Relaxed structures from a DFT study of Cr on Ga's site at the perfect basal screw dislocation in GaN (P63mc)

They can include metastable forms and reference structures, such as a clean host or a free molecule. Learned potentials proposed many of the starting structures, and made any amorphous part.

The defect in the perfect supercell (CrGa287N288, net moment 3 μB), relaxed in r2SCAN:
576
Lattice="16.5425 -15.5511 0 16.5425 15.5511 0 0 0 12.7345" pbc="T T T"
N 20.219 -11.021 0.002
Ga 18.382 -10.38 -0.001
N 12.867 -8.419 0
N 18.381 -8.425 -0.001
N 23.895 -8.419 0.001
Ga 9.191 -7.78 0.001
Ga 14.706 -7.784 0
Ga 20.218 -7.784 0
N 9.191 -5.827 0.002
N 14.705 -5.83 0
N 20.218 -5.83 0
N 25.732 -5.827 -0.001
Ga 7.354 -5.187 0.003
Ga 12.868 -5.19 0.001
Ga 18.381 -5.19 0
Ga 23.893 -5.189 0
N 7.355 -3.234 0.004
N 12.868 -3.236 0.002
N 18.38 -3.237 0
N 23.893 -3.236 -0.001
Ga 3.694 -2.592 0.012
Ga 9.194 -2.596 0.003
Ga 14.706 -2.597 0.001
Ga 20.218 -2.597 0
N 3.734 -0.635 0.045
N 9.196 -0.643 0.004
N 14.707 -0.644 0.001
N 20.218 -0.644 0
Ga 7.359 -0.005 0.009
Ga 12.869 -0.005 0.002
Ga 18.381 -0.005 0
Ga 23.892 -0.005 -0.001
N 7.356 1.949 0.004
N 12.868 1.949 0.002
N 18.38 1.949 0
N 23.893 1.949 -0.001
Ga 3.68 2.572 0.008
Ga 9.194 2.587 0.003
Ga 14.706 2.588 0.001
Ga 20.218 2.588 0
N 9.192 4.54 0.002
N 14.706 4.542 0
N 20.218 4.542 0
N 25.732 4.541 -0.001
Ga 7.354 5.179 0.002
Ga 12.867 5.179 0.001
Ga 18.381 5.181 0
Ga 23.894 5.18 0
N 12.866 7.133 0
N 18.381 7.136 0
N 23.895 7.133 0.001
Ga 9.19 7.771 0
Ga 14.704 7.771 0
Ga 20.218 7.775 0.001
N 14.703 9.724 0
N 20.218 9.731 0.002
N 15.624 -13.605 1.586
Ga 17.468 -12.984 1.584
N 11.946 -11.011 1.59
N 17.464 -11.024 1.588
Ga 15.626 -10.379 1.589
Ga 21.139 -10.376 1.593
N 10.109 -8.419 1.592
N 15.625 -8.424 1.591
N 21.138 -8.422 1.592
Ga 11.948 -7.781 1.592
Ga 17.462 -7.784 1.591
Ga 22.975 -7.782 1.592
N 6.435 -5.827 1.594
N 11.948 -5.828 1.593
N 17.462 -5.83 1.591
N 22.975 -5.828 1.592
Ga 10.111 -5.189 1.594
Ga 15.624 -5.19 1.592
Ga 21.137 -5.19 1.592
Ga 26.65 -5.188 1.591
N 4.603 -3.237 1.601
N 10.112 -3.235 1.595
N 15.624 -3.237 1.593
N 21.136 -3.237 1.592
N 26.649 -3.235 1.59
Ga 6.441 -2.594 1.6
Ga 11.95 -2.597 1.594
Ga 17.462 -2.597 1.592
Ga 22.974 -2.597 1.591
Ga 28.487 -2.596 1.589
N 0.928 -0.638 1.591
N 6.461 -0.643 1.61
N 11.951 -0.644 1.594
N 17.462 -0.644 1.592
N 22.974 -0.644 1.591
N 28.485 -0.643 1.589
Ga 4.625 0.002 1.621
Ga 10.114 -0.005 1.596
Ga 15.625 -0.005 1.593
Ga 21.136 -0.005 1.591
Ga 26.648 -0.005 1.59
Ga 32.168 -0.005 1.577
N 10.112 1.949 1.595
N 15.624 1.949 1.593
N 21.136 1.949 1.592
N 26.65 1.949 1.59
N 4.607 1.952 1.603
Ga 6.442 2.59 1.598
Ga 11.95 2.587 1.594
Ga 17.462 2.588 1.592
Ga 22.974 2.588 1.591
Ga 28.488 2.587 1.589
N 6.437 4.542 1.594
N 11.949 4.541 1.593
N 17.462 4.542 1.592
N 22.975 4.542 1.591
Ga 10.111 5.179 1.593
Ga 15.624 5.181 1.592
Ga 21.137 5.181 1.592
Ga 26.651 5.179 1.591
N 10.11 7.133 1.592
N 15.625 7.135 1.591
N 21.137 7.135 1.592
Ga 11.947 7.771 1.592
Ga 17.462 7.776 1.59
Ga 22.977 7.771 1.593
N 11.946 9.725 1.591
N 17.463 9.732 1.589
Ga 15.623 10.365 1.589
Ga 21.141 10.362 1.596
N 15.624 12.319 1.587
Ga 17.462 12.955 1.593
N 18.386 -13.603 3.183
Ga 14.706 -12.966 3.179
N 14.705 -11.013 3.181
N 20.22 -11.011 3.186
Ga 12.867 -10.373 3.182
Ga 18.381 -10.378 3.181
N 12.867 -8.42 3.183
N 18.38 -8.423 3.182
N 23.895 -8.418 3.185
Ga 9.191 -7.78 3.184
Ga 14.706 -7.783 3.182
Ga 20.218 -7.783 3.183
N 9.192 -5.827 3.186
N 14.705 -5.829 3.184
N 20.218 -5.83 3.183
N 25.732 -5.827 3.183
Ga 7.354 -5.189 3.187
Ga 12.868 -5.189 3.185
Ga 18.381 -5.19 3.183
Ga 23.894 -5.189 3.183
N 7.357 -3.236 3.191
N 12.868 -3.236 3.186
N 18.38 -3.237 3.184
N 23.893 -3.236 3.183
N 29.409 -3.234 3.18
Ga 3.681 -2.595 3.19
Ga 9.195 -2.597 3.188
Ga 14.706 -2.597 3.185
Ga 20.218 -2.597 3.183
Ga 25.73 -2.597 3.182
N 3.687 -0.643 3.197
N 9.203 -0.644 3.192
N 14.707 -0.644 3.185
N 20.217 -0.644 3.183
N 25.73 -0.643 3.181
N 31.249 -0.642 3.174
Ga 1.851 -0.004 3.179
Ga 7.368 -0.003 3.198
Ga 12.869 -0.005 3.186
Ga 18.38 -0.005 3.184
Ga 23.892 -0.005 3.182
Ga 29.409 -0.005 3.178
N 12.868 1.949 3.186
N 18.38 1.949 3.184
N 23.893 1.949 3.183
N 29.409 1.948 3.18
N 7.359 1.95 3.191
Ga 3.68 2.588 3.189
Ga 9.195 2.589 3.188
Ga 14.706 2.588 3.185
Ga 20.218 2.588 3.183
Ga 25.731 2.587 3.182
N 9.193 4.542 3.186
N 14.706 4.541 3.184
N 20.218 4.542 3.183
N 25.732 4.541 3.183
Ga 7.354 5.18 3.186
Ga 12.868 5.18 3.184
Ga 18.38 5.181 3.183
Ga 23.894 5.179 3.184
N 12.867 7.133 3.183
N 18.38 7.135 3.183
N 23.895 7.133 3.185
Ga 9.191 7.771 3.184
Ga 14.705 7.772 3.183
Ga 20.219 7.772 3.185
N 14.705 9.726 3.182
N 20.22 9.725 3.186
Ga 12.866 10.363 3.182
Ga 18.382 10.364 3.184
N 18.384 12.318 3.182
Ga 14.704 12.956 3.18
N 15.624 -13.603 4.771
Ga 17.462 -12.965 4.772
N 11.947 -11.011 4.773
N 17.462 -11.012 4.774
Ga 15.624 -10.374 4.773
Ga 21.139 -10.372 4.778
N 10.11 -8.419 4.776
N 15.624 -8.421 4.775
N 21.138 -8.419 4.776
Ga 11.948 -7.781 4.775
Ga 17.462 -7.783 4.774
Ga 22.976 -7.781 4.776
N 6.434 -5.827 4.778
N 11.949 -5.828 4.776
N 17.462 -5.829 4.775
N 22.975 -5.827 4.775
Ga 10.111 -5.189 4.778
Ga 15.624 -5.19 4.775
Ga 21.137 -5.19 4.775
Ga 26.651 -5.188 4.774
N 4.598 -3.235 4.781
N 10.112 -3.236 4.78
N 15.624 -3.237 4.776
N 21.136 -3.236 4.775
N 26.65 -3.235 4.773
Ga 6.437 -2.596 4.781
Ga 11.95 -2.597 4.778
Ga 17.462 -2.598 4.776
Ga 22.974 -2.597 4.774
Ga 28.488 -2.596 4.772
N 0.922 -0.642 4.769
N 6.439 -0.643 4.784
N 11.953 -0.644 4.779
N 17.462 -0.644 4.776
N 22.973 -0.644 4.773
N 28.488 -0.643 4.769
Ga 4.601 -0.004 4.787
Ga 10.116 -0.004 4.782
Ga 15.625 -0.005 4.777
Ga 21.136 -0.005 4.775
Ga 26.65 -0.005 4.772
Ga 32.168 -0.005 4.767
N 4.599 1.949 4.781
N 10.113 1.949 4.78
N 15.625 1.949 4.776
N 21.136 1.949 4.775
N 26.65 1.949 4.773
Ga 6.437 2.588 4.78
Ga 11.95 2.588 4.778
Ga 17.462 2.588 4.776
Ga 22.974 2.588 4.774
Ga 28.489 2.587 4.772
N 6.435 4.541 4.778
N 11.949 4.541 4.777
N 17.462 4.542 4.775
N 22.975 4.541 4.775
Ga 10.111 5.18 4.777
Ga 15.624 5.18 4.776
Ga 21.137 5.18 4.776
Ga 26.652 5.179 4.774
N 10.11 7.133 4.776
N 15.624 7.133 4.775
N 21.138 7.133 4.776
Ga 11.948 7.771 4.775
Ga 17.462 7.772 4.775
Ga 22.976 7.771 4.777
N 11.947 9.725 4.774
N 17.462 9.726 4.774
Ga 15.623 10.364 4.774
Ga 21.139 10.363 4.779
N 15.624 12.317 4.771
Ga 17.462 12.957 4.773
N 18.381 -13.602 6.364
Ga 14.703 -12.965 6.362
N 14.704 -11.011 6.365
N 20.219 -11.011 6.369
Ga 12.866 -10.372 6.365
Ga 18.381 -10.373 6.366
N 12.867 -8.419 6.367
N 18.381 -8.42 6.367
N 23.895 -8.419 6.368
Ga 9.19 -7.78 6.368
Ga 14.705 -7.781 6.366
Ga 20.219 -7.782 6.368
N 9.191 -5.827 6.369
N 14.705 -5.828 6.367
N 20.218 -5.828 6.367
N 25.732 -5.827 6.366
Ga 7.353 -5.188 6.37
Ga 12.868 -5.189 6.368
Ga 18.38 -5.19 6.367
Ga 23.893 -5.189 6.367
N 7.354 -3.235 6.373
N 12.868 -3.236 6.37
N 18.38 -3.237 6.367
N 23.892 -3.236 6.366
N 29.407 -3.235 6.364
Ga 3.677 -2.596 6.372
Ga 9.193 -2.597 6.371
Ga 14.706 -2.598 6.368
Ga 20.218 -2.597 6.367
Ga 25.73 -2.597 6.364
N 3.677 -0.643 6.376
N 9.194 -0.643 6.373
N 14.707 -0.644 6.369
N 20.218 -0.644 6.367
N 25.728 -0.643 6.362
N 31.244 -0.643 6.357
Ga 1.839 -0.003 6.36
Ga 7.355 -0.004 6.376
Ga 12.87 -0.005 6.37
Ga 18.381 -0.005 6.367
Ga 23.891 -0.005 6.365
Ga 29.405 -0.005 6.361
N 7.355 1.949 6.373
N 12.869 1.949 6.37
N 18.38 1.949 6.367
N 23.892 1.949 6.366
N 29.407 1.949 6.364
Ga 3.677 2.587 6.371
Ga 9.193 2.587 6.371
Ga 14.706 2.588 6.368
Ga 20.218 2.588 6.367
Ga 25.73 2.588 6.364
N 9.191 4.541 6.369
N 14.706 4.541 6.367
N 20.218 4.541 6.367
N 25.732 4.541 6.366
Ga 7.353 5.179 6.37
Ga 12.868 5.18 6.368
Ga 18.381 5.18 6.367
Ga 23.894 5.18 6.367
N 12.867 7.133 6.367
N 18.381 7.134 6.367
N 23.895 7.133 6.368
Ga 9.19 7.771 6.367
Ga 14.704 7.772 6.367
Ga 20.219 7.772 6.368
N 14.704 9.725 6.365
N 20.219 9.725 6.37
Ga 12.865 10.363 6.365
Ga 18.381 10.364 6.366
N 18.381 12.316 6.365
Ga 14.702 12.956 6.362
N 0.913 -0.643 7.943
N 28.478 -0.644 7.948
N 15.621 -13.603 7.955
Ga 17.458 -12.963 7.954
N 11.946 -11.01 7.957
N 17.46 -11.011 7.958
Ga 15.622 -10.372 7.957
Ga 21.138 -10.373 7.961
N 10.109 -8.418 7.959
N 15.623 -8.419 7.958
N 21.137 -8.42 7.96
Ga 11.948 -7.781 7.959
Ga 17.462 -7.783 7.959
Ga 22.975 -7.781 7.96
N 6.433 -5.826 7.962
N 11.948 -5.827 7.96
N 17.462 -5.829 7.959
N 22.975 -5.828 7.959
Ga 10.111 -5.189 7.961
Ga 15.624 -5.19 7.96
Ga 21.137 -5.19 7.959
Ga 26.65 -5.189 7.958
N 4.595 -3.233 7.965
N 10.111 -3.235 7.962
N 15.624 -3.237 7.96
N 21.136 -3.236 7.959
N 26.648 -3.236 7.956
Ga 6.434 -2.596 7.964
Ga 11.95 -2.597 7.961
Ga 17.462 -2.598 7.96
Ga 22.974 -2.597 7.958
Ga 28.485 -2.597 7.954
N 6.433 -0.642 7.967
N 11.95 -0.644 7.962
N 17.463 -0.644 7.96
N 22.973 -0.644 7.957
Ga 4.593 -0.005 7.969
Ga 10.113 -0.004 7.963
Ga 15.625 -0.005 7.96
Ga 21.136 -0.005 7.958
Ga 26.643 -0.004 7.953
Ga 32.158 -0.006 7.952
N 4.596 1.948 7.963
N 10.112 1.949 7.962
N 15.625 1.949 7.96
N 21.136 1.949 7.959
N 26.648 1.949 7.956
Ga 6.434 2.587 7.963
Ga 11.95 2.587 7.961
Ga 17.462 2.588 7.96
Ga 22.974 2.588 7.958
Ga 28.485 2.588 7.954
N 6.434 4.54 7.961
N 11.948 4.541 7.96
N 17.462 4.542 7.959
N 22.975 4.541 7.959
Ga 10.11 5.179 7.96
Ga 15.624 5.18 7.959
Ga 21.137 5.18 7.959
Ga 26.651 5.18 7.958
N 10.109 7.132 7.959
N 15.624 7.133 7.958
N 21.137 7.134 7.96
Ga 11.947 7.771 7.959
Ga 17.461 7.772 7.959
Ga 22.976 7.772 7.96
N 11.946 9.724 7.957
N 17.461 9.726 7.958
Ga 15.622 10.364 7.957
Ga 21.138 10.365 7.962
N 15.621 12.317 7.955
Ga 17.458 12.956 7.954
N 18.379 -13.602 9.544
Ga 14.697 -12.962 9.543
N 14.702 -11.009 9.547
Ga 12.865 -10.372 9.549
N 29.401 -3.237 9.547
Ga 25.73 -2.597 9.549
N 25.729 -0.643 9.548
N 31.217 -0.644 9.529
Ga 1.824 -0.002 9.535
Ga 23.891 -0.005 9.549
Ga 29.39 -0.003 9.54
N 23.892 1.949 9.55
N 29.401 1.95 9.546
Ga 25.73 2.588 9.549
N 25.732 4.541 9.55
Ga 14.704 7.771 9.55
N 14.702 9.723 9.548
Ga 12.863 10.362 9.549
Ga 18.38 10.365 9.549
N 18.378 12.318 9.546
Ga 14.695 12.956 9.544
N 20.219 -11.013 9.553
Ga 18.379 -10.378 9.552
N 12.866 -8.419 9.551
N 18.38 -8.424 9.551
N 23.895 -8.419 9.552
Ga 9.19 -7.78 9.551
Ga 14.705 -7.782 9.551
Ga 20.218 -7.784 9.552
N 9.191 -5.827 9.553
N 14.705 -5.829 9.552
N 20.218 -5.83 9.551
N 25.732 -5.827 9.55
Ga 7.353 -5.188 9.553
Ga 12.867 -5.189 9.552
Ga 18.381 -5.19 9.551
Ga 23.893 -5.189 9.551
N 7.354 -3.234 9.555
N 12.868 -3.236 9.553
N 18.381 -3.237 9.551
N 23.892 -3.236 9.55
Ga 3.674 -2.594 9.556
Ga 9.193 -2.597 9.554
Ga 14.706 -2.598 9.552
Ga 20.218 -2.597 9.551
N 3.669 -0.64 9.565
N 9.194 -0.643 9.554
N 14.707 -0.644 9.552
N 20.218 -0.644 9.551
Ga 7.357 -0.004 9.555
Ga 12.869 -0.005 9.553
Ga 18.381 -0.005 9.551
N 7.355 1.949 9.554
N 12.868 1.949 9.553
N 18.381 1.949 9.551
Ga 3.675 2.585 9.554
Ga 9.193 2.588 9.554
Ga 14.706 2.588 9.552
Ga 20.218 2.588 9.551
N 9.191 4.541 9.552
N 14.706 4.541 9.551
N 20.218 4.542 9.551
Ga 7.353 5.179 9.553
Ga 12.867 5.179 9.552
Ga 18.381 5.181 9.551
Ga 23.894 5.18 9.551
N 12.866 7.132 9.551
N 18.38 7.135 9.551
N 23.894 7.133 9.552
Ga 9.19 7.77 9.551
Ga 20.219 7.773 9.552
N 20.218 9.727 9.553
N 15.611 -13.6 11.135
Ga 17.456 -12.981 11.141
N 11.946 -11.01 11.141
N 17.461 -11.023 11.144
Ga 15.624 -10.377 11.141
Ga 21.137 -10.377 11.146
N 10.109 -8.418 11.143
N 15.624 -8.423 11.142
N 21.137 -8.423 11.144
Ga 11.948 -7.781 11.143
Ga 17.462 -7.784 11.143
Ga 22.975 -7.782 11.143
N 6.433 -5.825 11.145
N 11.948 -5.827 11.144
N 17.462 -5.83 11.143
N 22.975 -5.828 11.143
Ga 10.111 -5.188 11.144
Ga 15.624 -5.19 11.143
Ga 21.137 -5.19 11.143
Ga 26.65 -5.188 11.142
N 4.597 -3.23 11.147
N 10.111 -3.235 11.146
N 15.624 -3.237 11.144
N 21.136 -3.237 11.143
N 26.648 -3.235 11.141
Ga 6.437 -2.595 11.147
Ga 11.95 -2.597 11.145
Ga 17.462 -2.598 11.143
Ga 22.974 -2.597 11.142
Ga 28.486 -2.596 11.139
N 0.849 -0.644 11.089
N 6.441 -0.642 11.148
N 11.95 -0.644 11.145
N 17.462 -0.644 11.143
N 22.974 -0.644 11.142
N 28.482 -0.643 11.138
Ga 10.113 -0.005 11.146
Ga 15.625 -0.005 11.144
Ga 21.136 -0.005 11.142
Ga 26.646 -0.004 11.14
Ga 32.127 0 11.121
N 4.6 1.949 11.145
N 10.112 1.949 11.145
N 15.624 1.949 11.144
N 21.136 1.949 11.143
N 26.648 1.949 11.141
Ga 6.437 2.588 11.147
Ga 11.95 2.587 11.144
Ga 17.462 2.588 11.143
Ga 22.974 2.588 11.142
Ga 28.486 2.588 11.14
N 6.435 4.54 11.145
N 11.949 4.541 11.144
N 17.462 4.542 11.143
N 22.975 4.542 11.143
Ga 10.11 5.179 11.144
Ga 15.624 5.181 11.143
Ga 21.137 5.181 11.143
Ga 26.651 5.179 11.142
N 10.109 7.132 11.143
N 15.624 7.135 11.142
N 21.137 7.135 11.144
Ga 11.947 7.771 11.143
Ga 17.462 7.775 11.143
Ga 22.976 7.772 11.144
N 11.946 9.724 11.141
N 17.461 9.73 11.143
Ga 15.618 10.361 11.14
Ga 21.139 10.366 11.145
N 15.611 12.312 11.137
Ga 17.441 12.956 11.125
Ga 4.606 -0.001 11.153
N 18.388 -13.643 12.726
Ga 14.701 -12.964 12.731
N 14.703 -11.012 12.733
Ga 12.866 -10.373 12.733
N 29.405 -3.235 12.732
Ga 25.73 -2.597 12.733
N 25.729 -0.643 12.733
N 31.237 -0.644 12.727
Cr 1.851 -0.061 12.697
Ga 29.401 -0.005 12.731
N 29.405 1.948 12.731
Ga 25.731 2.588 12.733
Ga 12.864 10.363 12.733
Ga 18.381 10.375 12.731
N 18.383 12.34 12.725
Ga 14.699 12.956 12.73
